Calculated properties

According to GGA-PBEsol, randomly placed Pd vacancies in PdSi (Pnma) (concentration 12% on the palladium sublattice, 6.2 per 100 sites overall) (remark: a cell changed shape, which a film might not allow) has a shortest distance from Pd to the nearest Pd of 2.79 Å, a shortest distance from Pd to the nearest Si of 2.35 Å and a shortest distance from Si to the nearest Si of 2.42 Å.